First-principles data

With r²SCAN, we obtain for a N–vacancy defect pair (N_{As}–Va_{Ga}) in ZB gallium arsenide (ground-state structure at each charge state q) a relaxation volume at charge -2, Fermi level at the top of the valence band of -32.0 Å^3, a V_rel (q = -2, E_F = CBM) of -67.4 Å^3, a minimum dE_f/dε over defect orientations for biaxial tensile strain in the (001) plane, q = -2, E_F at the VBM of 139 meV/%, a (dE_f/dε_∥)_max over orientations, (001) biaxial strain, tension positive, q = -2, E_F = E_VBM of 179 meV/%, a strain derivative of the defect formation energy for uniaxial stress along [110] (tensile strain positive), charge state -2, E_F at the VBM, minimum over defect orientations of 39 meV/% and a max ∂E_form/∂ε for [110] uniaxial stress, tension positive, maximum taken over orientations, charge state q = -2, ε_F = VBM of 137 meV/%. With HSE06-D3(BJ)//r2SCAN+rVV10, we obtain for the ligand transfer O* + SOF2 → O-SOF* + F*, which hands F to a top Mo atom (originally bonded to 6 O) on bare alpha-MoO₃(010) (simulation cell with a 1.29 nm² cross-section parallel to the surface) (remark: not checked against measurements; the slab may be too thin) an energy barrier from the adsorbed state of 1.98 eV, a transition-state energy relative to the separated reactants of 1.79 eV, a transition-state energy relative to the final state, E_TS − E_FS of 1.19 eV and an overall activation energy, taken as the largest climb from any state to a later one of 1.98 eV. Calculations on the etch step (*N)2SiF2 + HF(g) + HF(g) → (*N)SiF3 + *NH + HF(g) (HF breaking the Si-N back bond, with a second HF as the proton's relay; once the site has reacted with 1 HF) on β-Si3N4(10-10) with 4.5 NH2 and 4.5 NH per nm² (1.32 nm² cell) with r2SCAN+rVV10 (remark: not checked against measurements; a proton is already shared or passed in the adsorbed state) yield a total adsorption energy of the two co-adsorbed reactants (negative for exothermic adsorption) of -1.92 eV. Calculations on an O atom (bonded to H and C) of intact adsorbed HCOOH on buckled-dimer Si₀.₅Ge₀.₅(100)p(2×2) surface without adsorbates (adsorption density 0.82 nm⁻²) with PBEsol ΔSCF on r2SCAN+rVV10 geometries (remark: not checked against measurements; one random arrangement of the alloy; less sure, as electrons probably drifted into a level that the hole pulls down) yield an O 1s core-level shift with respect to the O atom bound to H and C in gaseous HCOOH of -2.02 eV.